Computed values

r2SCAN+U gives FeSiP3O11 (space group R-3c) a largest local spin moment inside an integration sphere of 4.11 Bohr magnetons and an energy change from the most favourable altermagnetic order to the most favourable competing order of -1.1 meV per magnetic atom.
DFT (r2SCAN) gives YCo2In (space group Pmma) a largest local spin moment inside an integration sphere of 1.92 Bohr magnetons and an energy change from the most favourable altermagnetic order to the most favourable competing order of -240 meV per magnetic atom.